First-principles data

We ran LAK on r2SCAN geometries on a Ga atom (with a share of the trapped electrons; neighbours O at 1.87, 1.95 and 1.97 Å; nearest metal Ga at 2.42 Å; 1.6 Å from the defect) at an O vacancy (charge 0; the missing O was bonded to 3 Ga; nearest metals Ga at 1.4 Å, Ga at 1.6 Å, Ga at 2.3 Å, In at 3.2 Å and In at 3.7 Å) in amorphous InGaO_x (In/Ga = 1/2) (remark: such values missed their lab check; a learned potential made the glass; includes a lasting rearrangement of the glass) and found that its ⁷¹Ga QCC (C_Q) is -23.0 MHz and its asymmetry ηQ of the quadrupole coupling tensor is 0.79.
When a Ga atom (bonded to 4 O; 3.41 Å from the defect) at an O vacancy holding two H (charge +2; as one H on metal and a hydroxyl; the missing O was bonded to 2 Ga and 2 Zn; nearest metals Ga at 1.9 Å, Zn at 1.9 Å, Ga at 2.4 Å, Zn at 2.5 Å and Zn at 3.3 Å) in amorphous GaZnO_x (Ga/Zn = 2/1) is calculated with HSE06 on r2SCAN geometries (remark: such values missed their lab check; a learned potential made the glass), the ⁷¹Ga QCC (C_Q) is 15.0 MHz.
When a Ga atom (bonded to 5 O at 1.91 to 2.05 Å) in amorphous InGaO_x (In/Ga = 1/5) (defect-free, quenched sample 3) is calculated with r2SCAN with semicore states (remark: such values missed their lab check; a learned potential made the glass), the ⁷¹Ga QCC (C_Q) is 23.7 MHz.
We ran r2SCAN on a Ga atom (bonded to 4 O; 2.70 Å from the defect) at interstitial H (charge -1; as a hydroxyl; nearest metals Zn at 2.4 Å, In at 2.5 Å, In at 2.5 Å, Ga at 2.7 Å and Ga at 2.7 Å) in amorphous multicomponent oxide with In, Ga and Zn cations in a mole ratio of 2:3:1 (remark: such values missed their lab check; a learned potential made the glass; metals trap two of the electrons, and in HSE06 such forms are almost never as stable as charge +1) and found that its ⁷¹Ga QCC (C_Q) is 11.6 MHz and its asymmetry ηQ of the quadrupole coupling tensor is 0.64.
When a Ga atom (bonded to 4 O; to 5 O without the defect; 3.30 Å from the defect) at an O vacancy holding one H (charge -1; as H on metal; the missing O was bonded to 2 Ga and 2 Zn; nearest metals Zn at 1.6 Å, Ga at 1.8 Å, Ga at 2.1 Å, Zn at 2.2 Å and Ga at 3.2 Å) in amorphous GaZnO_x (Ga/Zn = 5/1) is calculated with LAK on r2SCAN geometries (remark: such values missed their lab check; a learned potential made the glass; metals trap two of the electrons), the ⁷¹Ga QCC (C_Q) is -21.4 MHz.
When a Ga atom (bonded to 4 O; 4.00 Å from the defect) at an O vacancy with one H 3.9 Å away (charge -1; as H on metal; the missing O was bonded to 3 Ga; the metals nearest to the vacant site are Ga at 1.3 Å, Ga at 1.5 Å, Zn at 1.8 Å, Zn at 3.2 Å and Zn at 3.3 Å) in amorphous GaZnO_x (Ga/Zn = 1/1) is calculated with HSE06 on r2SCAN geometries (remark: such values missed their lab check; a learned potential made the glass; metals trap two of the electrons), the ⁷¹Ga QCC (C_Q) is 19.1 MHz.
When a Ga atom (bonded to 4 O at 1.80 to 1.86 Å) in Ga2O3 in the amorphous phase (defect-free, quenched sample 7) is calculated with LAK on r2SCAN geometries (remark: such values missed their lab check; a learned potential made the glass), the ⁷¹Ga QCC (C_Q) is -17.6 MHz.
We ran HSE06 on r2SCAN geometries on a Ga atom (bonded to 4 O; 3.80 Å from the defect) at interstitial H (charge -1; as H on metal; nearest metals Ga at 1.7 Å, Zn at 1.9 Å, Ga at 2.5 Å, Ga at 2.6 Å and Ga at 3.2 Å) in amorphous multicomponent oxide with In, Ga and Zn cations in a mole ratio of 1:4:1 (remark: such values missed their lab check; a learned potential made the glass; usually not the lowest form at this charge) and found that its ⁷¹Ga QCC (C_Q) is 18.0 MHz.
We ran LAK on r2SCAN geometries on a Ga atom (bonded to 4 O; 3.88 Å from the defect) at an O vacancy (charge +2; the missing O was bonded to 2 In and 1 Ga; nearest metals In at 2.3 Å, In at 2.4 Å, Ga at 3.3 Å, In at 3.4 Å and In at 3.6 Å) in amorphous In-Ga oxide (In:Ga = 1:1) (remark: such values missed their lab check; a learned potential made the glass) and found that its ⁷¹Ga QCC (C_Q) is -17.2 MHz.